DFT results

Cl (#61) by HSE06+D3(BJ) → theoretical band-gap energy 3.2 eV